Calculated properties

Calculations on CuCdCl4·4H2O [P-1, No. 2] with r2SCAN+rVV10 yield a mean on site force constant (Cu) of 184 N/m, a mean on site force constant (Cd) of 90 N/m, a mean on site force constant (O) of 574 N/m, a mean on site force constant (H) of 258 N/m and a mean on site force constant (Cl) of 65 N/m.

Calculations on KAu2O4 [I41/a, No. 88] with DFT-r2SCAN yield a mean on site force constant (K) of 39 N/m, a mean on site force constant (Au) of 488 N/m and a mean on site force constant (O) of 212 N/m.

With r2SCAN+rVV10, we obtain for C7H3N2NaO6 [P3121, No. 152] a mean on site force constant (Na) of 61 N/m, a mean on site force constant (C) of 792 N/m, a mean on site force constant (O) of 415 N/m, a mean on site force constant (N) of 908 N/m and a mean on site force constant (H) of 231 N/m.

Calculations on Cr3MoSe8 [Pm] with r2SCAN+rVV10 yield a mean on site force constant (Cr) of 214 N/m, a mean on site force constant (Mo) of 309 N/m and a mean on site force constant (Se) of 148 N/m.